DFT results

Calculations on Y5Sb4Te (I4/m, tetragonal) with r²SCAN+rVV10 yield an electrons per atom (filled shells, Y 4d) of 2.0, an electrons per atom (filled shells, Sb 5s) of 1.5, a band centre from the Fermi level (filled shells, Sb 5s) of -9.67 eV, an electrons per atom (filled shells, Sb 5p) of 3.9, a band centre from the Fermi level (filled shells, Sb 5p) of -2.78 eV and an electrons per atom (filled shells, Te 5s) of 1.6.
Calculations on Bi2Au3K2Cs (R-3m, rhombohedral) with r²SCAN+rVV10 shifted to the HSE06 gap yield a calculated onset above band gap of 0.21 eV, an onset of direct absorption at 10 per μm of 1.76 eV, a direct absorption at 589 nm of 35 per μm and an efficiency of an ideal solar cell 0.5 μm thick by direct absorption of 26.8 %.
Calculations on CsNa3P4O12·4H2O (Imm2, orthorhombic) with r2SCAN yield a mean Bader basin volume (Cs) of 37.4 Å³, a mean Bader basin volume (Na) of 8.4 Å³, a mean Bader basin volume (H) of 2.1 Å³, a mean Bader basin volume (P) of 3.0 Å³ and a mean Bader basin volume (O) of 18.1 Å³.
With r2SCAN, we obtain for Sr2AgIn2 (C2/m) a states at the Fermi level of 0.55 per eV per atom.
With r2SCAN, we obtain for Ga3Zn2Mg2 (C2/m, monoclinic) an absorption of a small sphere in water (400 to 700 nm) of 6.3 μm²/μm³ and an absorption of a small sphere in water (700 to 1350 nm) of 1.8 μm²/μm³.
Calculations on Ni10ZrSr (Pmmm, orthorhombic) with r2SCAN yield a field gradient Vzz (Sr) of 5.02 ×10²¹ V/m², a field gradient's asymmetry (Sr) of 0.18, a quadrupole coupling size (Sr) of 37.0 MHz, a highest NQR line (Sr) of 6.16 MHz, a field gradient Vzz (Zr) of 9.11 ×10²¹ V/m² and a field gradient's asymmetry (Zr) of 0.20.
Calculations on Rh6Mn5Sb (Immm, orthorhombic) with r2SCAN yield a states at the Fermi level per eV per atom of its element (Mn 3d) of 0.45, a states at the Fermi level per eV per atom of its element (Rh 4d) of 0.45, a states at the Fermi level per eV per atom of its element (Sb 5s) of 0.026 and a states at the Fermi level per eV per atom of its element (Sb 5p) of 0.12.
Calculations on C21H14BrNO (P-1, triclinic) with HSE06 yield a calculated least direct gap of 2.31 eV and a calculated band gap with spin-orbit coupling of 2.28 eV.